Simulation summary

RPBE predicts that a single Ru adatom on fcc Co(100) has a distance to the nearest Co atom (at its lowest site) of 2.43 Å, a height above the clean surface's outermost atom (at its lowest site) of 1.65 Å, a Bader charge (at its lowest site) of -0.22 e and a magnitude of its Hirshfeld spin moment (at its lowest site) of 1.92 μB.

r2SCAN predicts that a P interstitial in corundum-type Ga2O3 has a distance from the P atom to its nearest neighbour, O (charge +5) of 1.72 Å, a distance from the P atom to its nearest neighbour, O (charge +3) of 1.59 Å and a distance from the P atom to its nearest neighbour, O (charge +1) of 1.75 Å.

binary-encounter-Bethe (BEB) theory on Hartree-Fock orbitals with an ωB97M-V threshold gives gaseous ZrCl4(thf) (name: tetrachloro(tetrahydrofuran)zirconium) (remark: not checked against measurements; Hartree-Fock's electronic state may differ from DFT's) a peak total electron-impact ionization cross section of 26.2 Å² and an electron energy at the peak of the ionization cross section of 76 eV.

DD-PBE0 on HSE06 geometries gives As substituting for Si adjacent to B substituting for Si in low quartz (SiO2) (charge -1, spin 1/2, about C1 symmetry, nucleus: O with 1 B at 1.46 Å and 1 Si at 1.60 Å, 3.9 Å from the atom with the most spin) (remark: this charge is never the stable one) an isotropic ¹⁷O hyperfine coupling a of -5.83 MHz, an axial ¹⁷O hyperfine coupling b (A∥ = a + 2b) of -4.30 MHz, a quadrupole coupling eQVzz/h of ¹⁷O of -5.86 MHz and a net spin on the atom (in its Voronoi cell) of 0.022 electrons.

RPBE-D3//r2SCAN+rVV10 predicts that SF4/Ge(100)-p(2×2), clean surface with buckled dimers (non-dissociative adsorption, θ = 0.78 nm⁻²) (remark: the same calculation in r2SCAN+rVV10 missed its lab check; at best metastable, as a reacted form is lower in r2SCAN+rVV10) has an adsorption energy (negative if bound) of -0.40 eV.

HSE06-D3//r2SCAN+rVV10 predicts that ZrCl4 adsorbed on hydroxylated rutile SnO2(110), with 4.7 terminal OH and 4.7 bridging OH per nm² (coverage 0.78 per nm², intact) (remark: not checked against measurements; depends on the slab's thickness) has an adsorption energy (negative if bound) of -2.08 eV.

r2SCAN+rVV10 gives a bilayer of α-In2Se3-type In2S3 (fourfold side down) with its upper layer shifted 5/12 of the cell's long diagonal from AbBcA AcCbA stacking (sites lettered from the bottom, anions in capitals, AbBcA BaAcB is at 1/3) (remark: not checked against measurements; rough, as the gap is nearly or fully closed; a layer's own planes slip at some shifts, so it may keep its form only by symmetry) an energy relative to AbBcA BaAcB stacking of 10.26 meV per unit cell, an interlayer spacing between the facing atomic planes of 3.060 Å and an electrostatic potential step (vacuum above minus below) of -3169.6 mV.

r2SCAN-D4//PBE0-D3(BJ) predicts that the gas-phase reaction BCl3(OH2) → BCl3 + H2O (remark: this method missed its lab check) has a bond dissociation enthalpy at 298 K of 23.3 kJ/mol.

PBEsol gives AlN (wurtzite), Sc content 33.3% of cation sites ((0001) film, ε_xx = ε_yy = -3%, single SQS cell (Al32Sc16N48)) (remark: the same calculation in r2SCAN+rVV10 missed its lab check) an electromechanical coupling kt² of 7.9 %.

r2SCAN-D4//ωB97X-D3(BJ) predicts that OH⁻ formation from gaseous Pb(OH)2 by electron-induced ion-pair dissociation, leaving Pb(OH)⁺ (remark: not checked against measurements) has a thermochemical threshold energy at 0 K of 8.81 eV.

RPBE//r2SCAN+rVV10 predicts that 4H-SiC(0001), with one OH on each top Si atom, after replacing 1.0 OH per nm² by Cl (0.98 nm² cell) (remark: on the hexagonally stacked one of this polytype's two terraces; r2SCAN+rVV10 missed its lab check on level shifts; the starting surface has a lower form) has a shift of the vacuum level from the unmodified surface (against the potential deep in the slab) of 0.15 eV.

RPBE-D3//r2SCAN+rVV10 gives ZnEt2 adsorbed on Si0.5Ge0.5(100), with OH on each dimer's Si and H on its Ge, on alternate sides of the row (coverage 0.82 per nm², reacted: split into ZnC2H5 (on Ge and O) and C2H5 (on Si), 1 Zn-C bond opened) (remark: not checked against measurements; one random arrangement of the alloy; other products may be lower) a reactive adsorption energy from the gas (negative if exothermic) of -1.09 eV.